When MnFeTe2 (P-4m2) is calculated with r2SCAN, the heat of formation is -0.32 eV/atom.